Computed values

trigonal ordered Mg<sub>0.5</sub>Cd<sub>0.5</sub>Te (P3m1), uniaxial strain ∥ [11-20]: +3%, transverse dimensions constant
functional: LDA
remark: doubtful
strain energy per atom: 5.196 meV atom⁻¹

tetragonal CuO<sub>4</sub>Pr<sub>2</sub> (I4/mmm), [100], [001] shear strain component = +1.2%
functional: PET-OMat-S (machine-learned potential)
strain energy per atom: 0.221 meV atom⁻¹
shear stress σ<sub>s</sub>: 0.409 GPa

Ir2Ni2SiGe3 (Pm), +3% biaxial strain in the (001) plane
functional: PBEsol
unit-cell parameter a: 5.582 Å
unit-cell parameter b: 3.568 Å
c: 5.766 Å
volumetric mass density: 10.81 g/cc
⟨d<sub>NN</sub>⟩: 2.382 Å
shortest bond length from Ge to its first coordination sphere: 2.374 Å

rhombohedral PbSeSnTe (R3m), under biaxial strain of -3.6% in the (0001) plane
functional: PBEsol
unit-cell parameter a: 4.223 Å
c: 22.29 Å
volumetric mass density: 7.706 g/cc
⟨d<sub>NN</sub>⟩: 3.012 Å
shortest bond length from Pb to its first coordination sphere: 3.050 Å
longest Pb bond length in the first coordination shell: 3.165 Å

hexagonal HfN<sub>2</sub>W (P-6m2)
functional: LDA
enthalpy of formation: -1.23 eV atom⁻¹

orthorhombic GaIn<sub>3</sub>Se<sub>2</sub>Te<sub>2</sub> (F222), under biaxial strain of +0.5% in the (100) plane
functional: PET-OMat-S (machine-learned potential)
volume per atom: 30.7 Å3/atom

cristobalite-type GeO<sub>2</sub> (P4<sub>1</sub>2<sub>1</sub>2)
functional: r2SCAN
remark: doubtful: it includes the strain energy of another functional's geometry
enthalpy of formation: -1.73 eV atom⁻¹
experiment: GeO2 (hexagonal, P3121): formation enthalpy -551 kJ/mol (298 K)

orthorhombic BaO<sub>6</sub>SrTa<sub>2</sub> (Amm2)
functional: PBEsol
enthalpy of formation: -2.82 eV atom⁻¹

tetragonal InTi (P4/mmm)
functional: PBEsol
C<sub>13</sub>: 81.37 GPa
C<sub>33</sub>: 157.8 GPa
C<sub>44</sub>: 90.30 GPa
ν (Hill average): 0.261
longitudinal sound velocity v<sub>l</sub> (polycrystalline): 5.117 km/s
polycrystalline shear wave velocity: 2.911 km/s

rhombohedral ordered Sc<sub>0.5</sub>In<sub>0.5</sub>N (R-3m)
functional: PBE
hole effective mass m<sub>h</sub>* harmonically averaged over directions: 0.418 mₑ

orthorhombic Al<sub>3</sub>AsP<sub>2</sub> (Imm2)
functional: PBEsol
remark: without LO-TO splitting
highest optical phonon frequency at Γ: 431 cm⁻¹

tetragonal CsI<sub>3</sub>Pb (I4/mcm), uniaxial strain ∥ [100]: +3.6%, transverse dimensions constant
functional: rSCAN
electron effective mass m*: 0.19 mₑ